Computed values

Compound & Symmetry & Case & Method & Remark & Result \\
\hline
alpha-quartz SiO$_2$(0001) bearing 9.7 geminal silanol groups per square nanometer & - & O atom (bonded to C and Al; accepting an H bond from O) of intact adsorbed AlMe2(OiPr), coverage 0.70 per nm² & r²SCAN+rVV10 & - & length of the O–C bond 1.43 Å; length of the O–Al bond 1.78 Å; H···acceptor distance of the hydrogen bond accepted from O 1.45 Å; z coordinate relative to the highest non-hydrogen atom of the slab without adsorbate 1.6 Å \\
F on O's site in amorphous InGaZnO4 (cooled at 270 K/ps) & - & at an O site originally bonded to Ga at 1.90 Å, Ga at 2.04 Å, In at 2.12 Å, In at 2.30 Å, Fermi level at the conduction band minimum, against ½F2 and ½O2 & DFT (r2SCAN) & a learned potential made the glass; not checked against measurements; one site in one model & charged-state formation energy (q = +1) -1.00 eV \\
hexagonal La2O3 & P-3m1 & Zr on La's site & r²SCAN with HSE06 band edges & a charge may not be stable; a further charge may be stable; this method missed its lab check & lowest stable net charge -1 e \\
phosphosilicate glass with one P to eight Si (modelled as Si32P4O74) & - & reaction Si-O + NH3 → Si-NH2 + H-O of one molecule with one Si-O bond, at one 1.6 Å bond picked as typical, with the attacked Si bonded to 4 O, and the leaving O to 2 Si at an angle of 161° to the bond & r²SCAN on r²SCAN+rVV10 geometries & barely checked against measurements; the glass is a bond-switching model; probably about 0.2 eV too low, to judge by coupled cluster on molecules; the attacked bond doesn't fully break & reaction barrier measured from the free molecule and the empty glass 2.21 eV; barrier height from the molecule's lowest-energy configuration adjacent to the bond 2.42 eV \\
cubic Cu & Fm$\bar{3}$m & foreign Mn atom on the (100) crystal face, unreconstructed, with the step along [011], on the vicinal (9 -1 1) surface with terraces 11.4 Å wide, one Mn per 7.6 Å of step, with Mn in place of a step-edge Cu atom & DFT-PBEsol & - & magnetic moment on the Mn atom 4.0 μ_B \\
SiMe3(NMe2) adsorbed on hydroxylated monoclinic HfO2(-111), with 2.3 terminal OH, 2.3 bridging OH and 2.3 H2O per nm² & - & coverage 0.76 per nm², intact & r²SCAN+rVV10 & not checked against measurements & binding energy to the surface (negative if bound) -0.84 eV \\
HfO$_2$:La,Mo (6.25 and 3.12 cat%, respectively) in the monoclinic P21/c phase & - & stress-free, one quasi-random Hf29La2MoO64 cell & DFT (LDA) & not checked against measurements & shortest edge length of the pseudo-cubic unit cell 5.085 Å; intermediate-length cell edge in the pseudocubic setting 5.175 Å; longest cell edge in the pseudocubic setting 5.235 Å \\
gaseous P(OEt)3 & - & name: triethoxyphosphine & ωB97X-D3(BJ) & - & ZPE 5.874 eV \\
asymmetric 43.2° grain boundary (5 -8 4)/(-10 -2 1) (Σ35) in fcc Ir & - & - & DFT (r2SCAN) & - & site-to-nucleus distance of the largest interstitial site 2.17 Å \\
zinc-blende InP & F-43m & Ir on In's site, net spin 1 μB at charge +1 and 2 μB at charge 0 & DD-r²SCAN & the spin is unsure & configuration-coordinate difference ΔQ between the q = +1 and q = 0 equilibrium geometries 2.44 amu^½ Å; maximum atomic displacement between charge states +1 and 0 0.11 Å \\
Pbcn-phase Hf$_{0.5}$Zr$_{0.5}$O$_2$ with Lu substituting 6.25% of the cations, compensated by O vacancies at 1.56% of O sites & - & stress-free, one quasi-random Hf15Zr15Lu2O63 cell & r²SCAN+rVV10 & - & effective coordination number of O 2.9; d$_{mean}$(O), bond length 2.091 Å \\
adsorbate-free rutile-type TiO$_2$(110) & - & etch step *Ti + *OH + HBr(g) → *Ti-Br + H2O(g) (HBr turning OH into H2O; once the site has reacted with 1 HBr), 1.15 nm² cell & RPBE//r²SCAN+rVV10 & not checked against measurements; a better way to the gas may need less; no saddle was found; sensitive to the slab's thickness & largest cumulative energy rise from any state to a later one on the reaction and desorption pathway 0.84 eV \\
α-Al$_2$O$_3$ & R$\bar{3}$c & Al-vacancy-assisted migration of Al-site Be, path: the lowest for long-range travel within one plane, charge -4 & hybrid DFT (HSE06) & the pair may not be bound; not checked against measurements & migration energy barrier 2.08 eV \\
gaseous FeI2 & - & name: iron diiodide & B2GP-PLYP-D3(BJ)//ωB97X-D3(BJ) & not checked against measurements; probably a little low, as the bonds to iodine come out too short & vertical EA 2.44 eV; anion VDE 2.45 eV \\
L12 TaRh$_3$ & - & - & TASK & not checked against measurements & ρ₀ × λ, isotropic constant electron mean free path 9.53 ×10⁻¹⁶ Ω m² \\
reaction Rh(cod)(Cp)* + O* → Rh(Cp)* + cyclo[CH(O)CH2CH2CHCHCH2CH2CH]* on Rh(111) & - & cod: 1,5-cyclooctadiene & harmonic transition-state theory on rev-vdW-DF2 & this method missed its lab check on barriers; the path may rise further; only an estimate, as no saddle converged & 200 °C forward rate constant per site at unit coverages, log10(k/s⁻¹) 0.8; 300 °C forward rate constant per site at unit coverages, log10(k/s⁻¹) 2.8; 400 °C forward rate constant per site at unit coverages, log10(k/s⁻¹) 4.2; base-10 logarithm of the per-site reverse rate constant in s⁻¹ at 300 °C and unit coverages -2.2 \\
clean (110) surface of NiAl & - & C atom (bonded to H, C and S, and to Al of the surface; one of 2 alike) of intact adsorbed thiophene, coverage 1.08 per nm² & r²SCAN+rVV10 & - & length of the C–H bond 1.09 Å; C–C bond length 1.48 Å; length of the C–S bond 1.83 Å; d(C–Al_surf) 2.05 Å; z coordinate relative to the highest non-hydrogen atom of the slab without adsorbate 2.0 Å \\
bare NiSi(010), in the setting Pnma, whose b is the shortest axis & - & surface Si atom (bonded to 4 Ni, and to O of the adsorbate; 0.1 Å above the adsorbate-free surface's top heavy atom) beside intact adsorbed W(CO)6, coverage 0.89 per nm² & r²SCAN ΔSCF on r²SCAN+rVV10 geometries & its lab check passed, but had no case like this; the thin slab distorts; the surface is metastable, as it has a lower form; a bond of the surface opens & silicon 2p3/2 electron binding energy below the Fermi level after calibration against a single experimental peak 99.73 eV; Si 2p3/2 chemical shift referenced to the substrate's own Si 2p3/2 line 0.16 eV; Si 2p3/2 initial-state shift vs. the substrate line 0.17 eV; final-state term of ΔE$_B$(Si 2p3/2) relative to the substrate peak -0.01 eV \\
gas-phase dissociative ionization e⁻ + c-C6H12 → C6H11 (SMILES [CH]1CCCCC1) + H⁺ + 2 e⁻ & - & parent molecule: cyclohexane & r²SCAN-D4//ωB97X-D3(BJ) & - & thermochemical onset at 0 K 17.54 eV \\
a-Al$_2$SiO$_5$ & - & one H2O molecule, at one cell's lowest site, centred 2.09 Å from the nearest atom of the undisturbed glass, closest contact H to O 1.47 Å & rev-vdW-DF2 on r²SCAN+rVV10 geometries & not checked against measurements; a learned potential made the glass; bonds of the glass change; for the intact gas, which may also react with the glass & gas insertion energy E$_{ins}$ (w.r.t. the free gas, negative for binding) -0.84 eV \\
otherwise H-passivated Si(110) surface & - & reaction AsH2C(CH3)3(g) → AsHC(CH3)3* + H* (dissociative adsorption) at two bonded surface atoms (bare Si and bare Si), 1.25 nm² cell & RPBE//r²SCAN+rVV10 & not checked against measurements & E$_{ads}$ before reaction (negative = bound) -0.25 eV; reaction energy from separated reactants to product -1.34 eV; reaction energy at the most stable site found, from separated reactants to product -1.64 eV \\
zero-bias MIM junction of FE Hf$_{0.5}$Zr$_{0.5}$O$_2$(001) (Pca2_1) with Rh(111) on both sides & - & 8 cation planes thick, ordered alloy, fcc Rh strained to fit the film, abrupt single-domain model, polarization counted from cubic fluorite, at the interface that the polarization points away from & r²SCAN+rVV10 & not checked against measurements; the electrode is strained by up to 5.4% & number of contacts per unit area between film Hf and electrode Rh atoms 11.4 per nm²; shortest contact distance between film Hf and electrode Rh atoms 3.03 Å; average Hf–Rh contact length (Hf in the film, Rh in the electrode) 3.45 Å \\
tetragonal Mo$_2$N & I4$_1$/amd & isolated 0.75 nm thick (101) slab, 12 atomic layers, both faces Mo-terminated and cut 0.94 Å above the next Mo/N layer, 300 K, current along [1-1-1] & PBEsol on rescaled r²SCAN geometries & not checked against measurements & ballistic conductance per unit width for a Fermi level shift of -0.2 eV 6.56 G₀/nm; ballistic conductance per unit width for a Fermi level shift of -0.1 eV 5.35 G₀/nm; ballistic conductance per unit width for a Fermi level shift of +0.1 eV 5.30 G₀/nm; ballistic conductance per unit width for a Fermi level shift of +0.2 eV 4.55 G₀/nm \\
clean (110) surface of molybdenum & - & intact adsorbed NEt3, coverage 0.89 per nm² & r²SCAN on r²SCAN+rVV10 geometries & - & adsorbate-modified work function 3.27 eV \\